Crystal	Theory	Remark	Thermochemical threshold energy at 0 K [eV]
gas-phase dissociative ionization e⁻ + BH2(vinyl) → BH2⁺ + C2H3 + 2 e⁻	PBE0-D3(BJ)//ωB97X-D3(BJ)	not checked against measurements	13.34
the gas-phase ion-pair formation e⁻ + Al(MeCp)Me → AlMe⁺ + MeCp⁻ + e⁻	ωB97M-V//ωB97X-D3(BJ)	not checked against measurements	7.98
the gas-phase dissociative ionization e⁻ + W(CO)4(PH3) → W(CO)3(PH3) + CO⁺ + 2 e⁻	ωB97M-V//ωB97X-D3(BJ)	not checked against measurements	16.07
e + W(CF<sub>3</sub>)Cl<sub>5</sub> → CF<sub>3</sub> + WCl<sub>5</sub>+ + 2e (dissociative ionization, gas phase)	ωB97M-V//ωB97X-D3(BJ)	not checked against measurements	9.63
gas-phase reaction e + GeHFCl → GeHCl + F⁺ + 2e	PBE0-D3(BJ)//ωB97X-D3(BJ)	not checked against measurements	21.23
PbH(g) + e⁻ → Pb(g) + H⁻(g)	ωB97M-V//ωB97X-D3(BJ)	not checked against measurements; an atom's spin-orbit lowering may be too small	1.22
the gas-phase dissociative ionization e⁻ + Si(O)HBr → Si(O)H⁺ (rearranged) + Br + 2 e⁻	CCSD(T)//ωB97X-D3(BJ)	not checked against measurements	9.99
reaction SiFCl(g) + e⁻ → SiF⁺(g) + Cl⁻(g) + e⁻	ωB97M-V//ωB97X-D3(BJ)	not checked against measurements	8.32
dissociative electron attachment to gas-phase RuHF<sub>3</sub> yielding RuHF<sub>2</sub>⁻ + F	PBE0-D3(BJ)//ωB97X-D3(BJ)	not checked against measurements; a ground state's spin is unsure	1.18
dissociative electron attachment to gas-phase MoOCl(OH) yielding MoCl(OH)⁻ + O	CCSD(T)//ωB97X-D3(BJ)	not checked against measurements; a large triples correction	5.26
gas-phase ion-pair formation e⁻ + SiH3(StBu) → SiH3⁻ + StBu⁺ (rearranged) + e⁻	B2GP-PLYP-D3(BJ)//ωB97X-D3(BJ)	not checked against measurements	8.67
the gas-phase dissociative electron attachment e⁻ + HfCpBr2 → HfBr2⁻ + Cp	PBE0-D3(BJ)//ωB97X-D3(BJ)	not checked against measurements	3.38